cubic silicon (Fd-3m, no. 227), N_Si at the ISF on the (111) plane, 0 charge state, its own carrier present, heavy-doping regime / HSE06 on r2SCAN geometries (remark: not checked against measurements) / segregation energy at the site closest to the fault plane (negative = bound) -0.070 eV
TiN (Fm-3m), Pd on Ti's site at the coherent twin boundary through the cations on (111) / RPBE on r2SCAN geometries (remark: not checked against measurements; the reference site may not be converged; a lower structure may be missing) / segregation energy at the site closest to the fault plane (negative = bound) -0.521 eV
Re (P63/mmc), Pt on Re's site at the I2 stacking fault on (0001) / PBEsol on r2SCAN geometries (remark: not checked against measurements) / segregation energy at the site closest to the fault plane (negative = bound) 0.282 eV / segregation energy at the lowest-energy site near the fault (negative = bound) 0.014 eV
ε-TaN(10-11), N-terminated, with one top-plane N replaced by Zr, zirconium relaxes away from the ideal site / rev-vdW-DF2 (remark: this method missed its lab check on pure metals; reference state: metastable, as a structure with a displaced host atom lies over 1 eV lower) / segregation energy ΔE_seg referenced to a like site 4.8 Å beneath the surface (negative values favour this site) -8.04 eV
Ti (P63/mmc), Co on Ti's site at the top of the slip by 1/3[-12-10] on (10-10) / DFT-r2SCAN (remark: not checked against measurements; a lower structure may be missing; this method probably overstates the magnetism) / segregation energy at the site closest to the fault plane (negative = bound) -0.163 eV / segregation energy at the lowest-energy site near the fault (negative = bound) -0.527 eV
cubic hafnium mononitride (Fm-3m, no. 225), nitrogen vacancy at a coherent twin boundary lying on a (111) cation plane / PBEsol on r2SCAN geometries (remark: not checked against measurements; the reference site may not be converged) / segregation energy at the site closest to the fault plane (negative = bound) -0.080 eV
substitutional As at a top-layer Al site of the Al-terminated NiAl(100) surface / r2SCAN+rVV10 on rescaled rev-vdW-DF2 geometries (remark: the same calculation in rev-vdW-DF2 missed its lab check on pure metals; metastable, as the impurity lies lower away from the site; reference state: run without spin, though it may be magnetic) / segregation energy ΔE_seg referenced to a like site 5.7 Å beneath the surface (negative values favour this site) -1.88 eV
BP (F-43m), C on P's site at the coherent twin boundary on (111), a rotation twin, charge -1 / HSE06 on r2SCAN geometries (VASP) (remark: not checked against measurements; uncertain by about 0.005 eV from the potential step across the fault) / dopant segregation energy at the site closest to the fault plane, taken from the side of the polar fault with the lower dopant energy, negative values meaning segregation is favored 0.072 eV / minimum segregation energy over sites near the planar fault, for the side of the polar fault on which the defect has the lower energy, negative if bound to the fault 0.006 eV